NaAg2Br2I (P3m1) by DFT-PBE => hole conductivity effective mass (directional harmonic mean) 0.797 m0